compound  symmetry  case  method  remark  result
gas-phase oxygen transfer Ir(acac)(cod) + N2O → IrO(acac)(cod) + N2  -  acac: acetylacetonate, cod: 1,5-cyclooctadiene  r2SCAN-D4//ωB97X-D3(BJ)  the same calculation in ωB97M-V missed its lab check on activation energies; spin-contaminated; strong spin-orbit coupling is left out; a far lower saddle may exist  activation enthalpy at 298 K (from separated reactants, singlet path) 120.3 kJ/mol
bixbyite indium oxide  -  Ir on the In site (Ir_In), on the In site with 6 O neighbours at a mean 2.18 Å, net spin 1 μB at charge +1 and 0 μB at charge 0  HSE06  such energies were too low in their lab check  vertical photoionization energy (electron release from charge 0) 1.17 eV
dimer-reconstructed Si(100)-(2×1) surface with each dimer atom capped by one I  -  etch step (*Si)2(*SiI)SiI + Cl(g) → (*Si)2SiICl + *SiI• (Cl• breaking the Si-Si dimer bond), 1.18 nm² cell  HSE06-D3(BJ)//r2SCAN+rVV10  not checked against measurements; includes the strain of a crowded layer; other bonds change too; the product isn't quite the equation's; without the halogen atom's spin-orbit coupling  reaction energy (from the separated reactants to the product, at the best site found) -0.61 eV
short-circuited W(110)/Pca2_1-Hf0.5Zr0.5O2(001)/W(110) heterostructure  -  8 cation planes thick, ordered alloy, bcc W strained to fit the film, abrupt single-domain model, polarization counted from cubic fluorite, with 1/2 O added for each outermost cation at its top interface, at the bottom electrode  PBEsol with a finer k-mesh on r2SCAN+rVV10 geometries  the same calculation in r2SCAN+rVV10 missed its lab check; includes any change in the interface's bonding  change in the electron barrier on polarization switching (pointing away from the electrode minus toward it) -0.45 eV
thermal ALD of TiSi2 on Si/Ti-terminated C54-TiSi2(131) (axes a < b < c) from Ti(N(CH3)2)3Cp, then Si3H8  -  doses: 10 Pa for 2 s then 100 Pa for 10 s, with 5 s purges  a mean-field microkinetic model on rev-vdW-DF2 (worse than guessing on published processes)  this model missed its lab check; the precursor already loosens a ligand as it lands; the model has no sink for the precursor's carbon, so any that stays limits growth; saturation is unsure, as dense layers rebuild the surface; no growth of TiSi2, with solid SiC favoured; that may be false, as this functional puts deposition too far uphill  net Si growth per cycle (100 °C) 0.00 atoms/nm²; net Ti growth per cycle (100 °C) 0.00 atoms/nm²; net Si growth per cycle (200 °C) 0.00 atoms/nm²; net Ti growth per cycle (200 °C) 0.00 atoms/nm²; net Si growth per cycle (300 °C) 0.00 atoms/nm²; net Ti growth per cycle (300 °C) 0.00 atoms/nm²
IrAl  No. 221  Ta diffusion by exchange with a vacancy, on Al's site, paired with a vacancy of Al  PBEsol on r2SCAN geometries  not checked against measurements; may not be converged with the cell's size  solute-vacancy binding energy (positive if they attract) 0.33 eV
Si-O bond breaking by F⁻(aq) in SiO2 modeled as a SiF3-OSi(OH)3 cluster  -  4 further explicit waters, etchant at 1 mol/L, associative path  PBE0-D3(BJ)/SMD//B3LYP-D4  this method missed its lab check  Gibbs energy of the reactant complex relative to the separated reactants (25 °C) -0.6 kJ/mol; Gibbs energy of the first transition state relative to the separated reactants (Si-F forms, 25 °C) 5.2 kJ/mol; Gibbs energy of the first intermediate relative to the separated reactants (adduct, 25 °C) -41.4 kJ/mol; Gibbs energy of the second transition state relative to the separated reactants (Si-O forms, 25 °C) -20.1 kJ/mol; Gibbs energy of the second intermediate relative to the separated reactants (adduct, 25 °C) -31.0 kJ/mol; Gibbs energy of the third intermediate relative to the separated reactants (adduct, 25 °C) 2.9 kJ/mol
short-circuited TiN(111)/Pca2_1-ZrO2(001)/TiN(111) heterostructure with each electrode terminated by its Ti plane  -  8 cation planes thick, rock-salt TiN strained to fit the film, abrupt single-domain model, polarization counted from cubic fluorite, with 1/2 H added for each outermost cation at its top interface, polarized away from the top interface, planes counted from the interface that the polarization points away from  r2SCAN+rVV10  not checked against measurements  out-of-plane polar cation-anion offset in cation plane 2 0.25 Å; out-of-plane polar cation-anion offset in cation plane 3 0.26 Å; out-of-plane polar cation-anion offset in cation plane 4 0.26 Å; out-of-plane polar cation-anion offset in cation plane 5 0.26 Å; out-of-plane polar cation-anion offset in cation plane 6 0.25 Å; out-of-plane polar cation-anion offset in cation plane 7 0.24 Å
interstitial Nb in amorphous Ru46W28N26  -  relaxed from the largest voids, mean over sites  r2SCAN  this method missed its lab check; a learned potential made the glass; the glass settled further at some sites; an estimate, as the glass settled further at some sites; single hops understate the barrier to diffusion  solution energy at the easiest hop's saddle (against bulk Nb) 0.46 eV
gas-phase reaction Si(OCH3)3(CH2CH2CH3) + cyclo[NHSiH2NHSiH2] → Si(OCH3)2(CH2CH2CH3)(NHSiH2NHSiH2OCH3)  -  second reactant: a molecular model of a silazane ring of two Si; surface modeled: silicon nitride  PBE0-D3(BJ)//ωB97X-D3(BJ)  not checked against measurements; a structure keeps a stray imaginary mode; a lower saddle may exist  transition-state enthalpy at 298 K (relative to the separated reactants, singlet path, step 1 of 2) 17.4 kJ/mol
third transition state in the aqueous cleavage of the Si-Si bond of SiH2(OH)-SiH3 (a cluster model of silicon) by F⁻ with NH4⁺  -  3 further explicit waters, etchant at 1 mol/L, its parts already together, associative path; at this point: H transfer  ωB97M-V/SMD//B3LYP-D4  -  intrinsic atomic orbital charge on the central Si 1.42 e; intrinsic atomic orbital charge on the leaving Si -0.11 e
H2O* → OH* + H*, Ir(111), 2.5 Me-amd nm⁻² precoverage  -  1.61 nm² cell, Me-amd: N,N'-dimethylacetamidinate  RPBE//rev-vdW-DF2  it binds differently on the clean surface; the clean surface's cell may differ in width  energy of the transition state less that on the clean surface, both relative to the gas -0.05 eV
rock-salt PbSe  Fm-3m  Sb on Pb's site  HSE06 + a hydrogenic model with r2SCAN's band mass  spin-orbit coupling matters here, and is left out; this method missed its lab check  transition level above valence band (+1/0) 0.72 eV; transition level below conduction band (+1/0) 0.00 eV
Al2SiO5 in non-crystalline form  -  one Ne atom, at one cell's bottleneck, in a ring of 3 Al, 3 Si and 6 O atoms, centred 1.69 Å from the nearest atom of the undisturbed glass, closest contact Ne to O 2.36 Å  PBE0-D3(BJ) on r2SCAN+rVV10 geometries  not checked against measurements; a learned potential made the glass  barrier to permeation (highest point of the easiest path through the glass, relative to the free gas) 1.28 eV; barrier to diffusion (highest point of the easiest path through the glass, relative to the lowest site) 1.21 eV
[TiCl(OH)4]⁻ + e⁻ ⇌ [TiCl(OH)4]²⁻ (aq)  -  -  ωB97M-V/C-PCM//B3LYP-D4 with no outer waters and a literature proton hydration energy  the same calculation in ωB97M-V/SMD missed its lab check  standard reduction potential vs SHE -1.34 V
hydroxylated (0001) surface of α-Al2O3 at a bridging OH coverage of 15.3 nm⁻²  -  band of the bend of OH bonded to two Al (the 2nd highest in wavenumber of 4 such; 2 modes per cell) at the reacting site after the step O-H* + MoF6 → O-MoF5* + HF, 1.4 nm² cell  rev-vdW-DF2  such values missed their lab check in r2SCAN+rVV10; the product may have lower forms  harmonic wavenumber (intensity-weighted mean) 836 cm-1
cassiterite (tin dioxide)  -  Ta–Al complex (Ta_Sn–Al_Sn), charge +1, spin 1/2, about Cs symmetry, nucleus: Sn with 6 O at 2.05 to 2.10 Å, 4.64 Å from the atom with the most spin, mean of 2 alike  r2SCAN on HSE06 geometries  the isotropic part lacks core polarization  isotropic ¹¹⁹Sn hyperfine coupling a 52.2 MHz; axial ¹¹⁹Sn hyperfine coupling b (A∥ = a + 2b) -0.71 MHz
interstitial H atom near the interface of HfO2 with GaAs(110)  -  0.2 Å into the GaAs from interface 2, the lower (110) face of GaAs against HfO2, bonded to 1 O at charge +1, bonded to 2 Hf at charge -1  HISS  one site in one model; shallow levels aren't counted; its depth differs with its charge  stable charge with the Fermi level at the VBM of GaAs 1 e; stable charge with the Fermi level at the CBM of GaAs -1 e
one F atom on free-standing monolayer 1H-WSe2 with two Se vacancies, one in each face and as close as they can be  -  -  HSE06-D3(BJ) on r2SCAN+rVV10 geometries  r2SCAN+rVV10 missed the one such barrier measured; bonds of the sheet break open; only between two bound sites, not for getting free; leaving the opening costs more; partly strain, at r2SCAN+rVV10's lattice constant  barrier to pass through the sheet from where it lands 2.05 eV
beta-gallium oxide  -  Li–F complex (Li_Ga–F_O), charge 0, spin 1/2, on the Ga site with 4 O at a mean 1.84 Å and the O site with 3 Ga at a mean 1.91 Å, about C1 symmetry  PBEsol on HSE06 geometries  -  net spin on all the F atoms 0.00 electrons; net spin on all the Ga atoms -0.02 electrons; net spin on all the Li atoms 0.00 electrons; net spin on all the O atoms 1.02 electrons
ZnO (zinc oxide)  -  Sb on the Zn site (Sb_Zn), net spin 0 μB at charge +3 and 1 μB at charge +2, in a metastable form at charge +2  HSE06  one charge is never the lowest (negative U); such barriers missed their lab check, and real ones can be far lower  classical capture barrier from the configuration-coordinate curves (hole capture at charge +2) 0.13 eV
TiN(111) with a complete NH monolayer at the would-be N positions  -  surface Ti atom (bonded to 2 N, and to 3 O of the adsorbate; 1.4 Å above the adsorbate-free surface's top heavy atom) beside reacted O3 (split into HO2 (with H from the slab, on Ti) and O (on Ti)), coverage 1.08 per nm²  RPBE ΔSCF on r2SCAN+rVV10 geometries  its lab check passed, but had no case like this; an idealized termination; its calibration, in a metal, may not carry over; other products may be lower  core-level Ti 2p3/2 binding energy (from the Fermi level, calibrated to one measured line) 455.18 eV
hydroxyl-covered monoclinic HfO2(001) with a bridging OH density of 7.6 × 10¹⁴ cm⁻²  -  surface O atom (bonded to Hf, and to C of the adsorbate; 0.9 Å above the adsorbate-free surface's top heavy atom) beside intact adsorbed CO2, coverage 0.95 per nm²  r2SCAN ΔSCF on r2SCAN+rVV10 geometries  its lab check passed, but had no case like this; a bond of the surface opens  core-level O 1s binding energy (from the vacuum level of the adsorbate-free surface, calibrated to one measured line) 536.57 eV; core-level O 1s binding-energy shift (relative to the substrate's own line) 1.27 eV; initial-state part of the O 1s shift (relative to the substrate's own line) 0.14 eV; final-state (screening) part of the O 1s shift (relative to the substrate's own line) 1.13 eV
Ru  Fm-3m  under a constant hydrostatic tension of 2 GPa, in tension along [100], other stresses relaxed, stress and strain counted from the hydrostatic state  PBEsol  past the first instability in r2SCAN  true tensile stress (at 22.5% tensile strain) 50.3 GPa; true tensile stress (at 25% tensile strain) 50.1 GPa; true tensile stress (at 27.5% tensile strain) 49.8 GPa; true tensile stress (at 30% tensile strain) 49.2 GPa